BaSr2Zn2Ga2 (R-3m, no. 166) | r2SCAN+rVV10 | layer strain upon isolation from the bulk: 1.6 % | bulk interlayer spacing: 12.85 Å | shortest interlayer contact: 4.58 Å
Ta3SeI4Br3 (P3m1, no. 156) | r2SCAN+rVV10 | layer strain upon isolation from the bulk: 0.0 % | bulk interlayer spacing: 6.63 Å | shortest interlayer contact: 3.72 Å